Q: What does DFT-PBEsol give for the band of the Si-O stretch of OH bonded to Hf and Si (one mode per cell) at the reacting site after the step O-H* + HfCp(NMe2)3 → O-Hf(NMe2)3* + CpH on OH-terminated α-cristobalite SiO2(101) with 4.9 single Si-OH groups per nm² (1.6 nm² cell) (remark: such values missed their lab check in r2SCAN+rVV10; the product may have lower forms)?
A: The harmonic vibrational frequency is 845 cm-1.